We ran LDA on Cs2HgSnS4 (space group No. 5) and found that its electron effective mass is 0.34 m_e. We ran N12 on Mn2Fe3Co2 (space group No. 8) (remark: doubtful: it includes the strain energy of another functional's geometry) and found that its formation energy from the elements is 0.08 eV/atom. When SrMg3PbN4 (space group No. 8) (uniaxial [001] strain of -1.5%) is calculated with TM, the theoretical E_gap is 0.48 eV. We ran rVV10 on C6H12N2S4 (space group No. 2) (remark: without LO-TO splitting) and found that its highest optical phonon frequency at Γ is 3122 cm⁻¹. We ran evGW0@PBEsol on Hf2TeSH2Br2 (space group No. 6) and found that its theoretical Eg (direct) is 2.683 eV and its optical transition energy (median) is 6.249 eV. We ran r2SCAN on ReRu4Co3 (space group No. 35) (1.5 GPa) and found that its DOS near EF (about ±0.2 eV) is 0.871 states/eV per atom, its spin polarisation in the vicinity of the Fermi level is 0.30 % and its maximum site-projected spin moment is 1.494 μB. When ilmenite CdSnO3 (space group R-3) (+2.4% uniaxial strain along [1-100], other dimensions held) is calculated with PBEsol, the strain-induced change in total energy is 5.841 meV atom⁻¹ and the uniaxial stress σ (positive in tension) is 5.897 GPa. We ran MVS on CoCu2Al3 (space group No. 164) (using the PtCu2Al3 cell parameters) and found that its theoretical E_gap is 0.00 eV. When zinc-blende InN is calculated with PBEsol, the energy difference ΔE with respect to the R3m phase is 4.06 meV atom⁻¹. We ran PBEsol+DMFT on MgMn3SeSTe2 (space group No. 8) (using the MgCd3SeSTe2 cell parameters) and found that its theoretical E_gap is 1.99 eV. When Rh2Pt4In7Sn (space group No. 6) (uniaxial [100] strain of +0.8%) is calculated with r2SCAN, the a is 7.277 angstrom, the b is 4.161 angstrom, the c lattice constant is 9.939 angstrom, the calculated density is 10.85 g/cc, the mean NN distance is 2.696 angstrom and the minimum first-shell distance around Rh is 2.721 angstrom. When cyclododecasulfur (S) (6 GPa) is calculated with HSEsol, the theoretical Eg (direct) is 2.651 eV. We ran PBEsol on ScVCr2O6 (space group No. 146) (remark: not the ground state) and found that its magnetic moment is 0.80 Bohr magnetons per atom. We ran HSE06 on KAg3CdC6N6 (space group No. 149) and found that its formation energy from the elements is 0.21 eV/atom. We ran optB86b-vdW on NbV7B8 (space group No. 5) (ε_biax = +3% in the (001) plane) and found that its DOS near EF (about ±0.4 eV) is 0.399 states/eV per atom. When MgCoNi2B (space group P4/mmm) is calculated with LDA, the C44 is 74.43 GPa, the Hill-averaged Poisson ratio is 0.294, the polycrystalline longitudinal elastic wave velocity vl is 6.858 km s⁻¹, the speed of sound (shear waves, polycrystal) is 3.703 km s⁻¹ and the elastic-constant Debye temperature TD is 559.4 K. We ran PET-OMat-S (machine-learned potential) on Cd4Pd2GaAl (space group No. 187) (remark: without LO-TO splitting) and found that its highest optical phonon frequency at Γ is 261 cm⁻¹. We ran rVV10 on C6H7N3O3 (space group No. 14) (ε_biax = +1.6% in the (001) plane) (remark: doubtful) and found that its electron effective mass is 5.57 m_e. When Hf3Nb3Pt2 (space group Pmm2) (on the lattice of Ta3Nb3Pt2) is calculated with r2SCAN, the mean NN distance is 2.644 angstrom and the mean Hf-site bond distance (CN = 14) is 3.003 angstrom. When MnFePt2Ni4 (space group No. 115) is calculated with PBEsol, the DOS near EF (about ±0.4 eV) is 1.302 states/eV per atom, the spin polarisation in the vicinity of the Fermi level is -1.49 % and the maximum site-projected spin moment is 2.963 μB. When Ba3InO4F (space group No. 140) is calculated with SevenNet-l3i5 (machine-learned potential), the volume is 19.0 A^3/atom. When BaRhO6I (space group No. 149) (10 GPa) is calculated with HSE06 (remark: doubtful: two programs disagree under PBEsol), the volume is 13.9 A^3/atom. We ran HSE06 on NpCuAsO (space group No. 129) and found that its DOS near EF (about ±0.2 eV) is 0.568 states/eV per atom, its spin polarisation in the vicinity of the Fermi level is 81.03 % and its maximum site-projected spin moment is 2.883 μB. When TaW3S5Se3 (space group Cm) is calculated with r2SCAN+D3(BJ), the a is 25.71 angstrom, the b is 3.260 angstrom, the c lattice constant is 5.646 angstrom, the calculated density is 8.118 g/cc, the mean NN distance is 2.441 angstrom and the angle β between the conventional lattice vectors a and c is 102.4 deg. We ran PBEsol on Ni6PtPd (space group No. 225) and found that its DOS near EF (about ±0.2 eV) is 1.588 states/eV per atom, its spin polarisation in the vicinity of the Fermi level is -75.46 % and its maximum site-projected spin moment is 0.713 μB. When MnCo2Ni (space group No. 123) is calculated with PBEsol (remark: not the ground state; doubtful), the compression modulus is 278 GPa. When C10H24Cu2N4O8 (space group No. 2) (1 GPa) is calculated with HISS (remark: not the ground state; doubtful: the k-points may have missed a band edge, or a crossing of bands), the electron effective mass is 6.99 m_e. We ran HSEsol on Zr3CuAs (space group No. 63) (remark: doubtful: it relaxed to a cell whose proportions differ from the given one's by over 8%) and found that its theoretical E_gap is 0.00 eV. We ran MACE-MPA-0 (machine-learned potential) on Ba2BiPO2Te3 (space group No. 8) and found that its formation energy from the elements is -1.41 eV/atom. When Sc2CoRh3Sn2 (space group No. 69) (uniaxial [100] strain of +3%) is calculated with r2SCAN, the theoretical E_gap is 0.00 eV. We ran LDA on Ba2CoAuN2 (space group No. 47) and found that its magnetic moment is 0.00 Bohr magnetons per atom. When CaCoCuSi2 (space group No. 119) is calculated with HSE06, the lowest ω_opt(Γ) (< 0 if imaginary) is 153.5 cm⁻¹.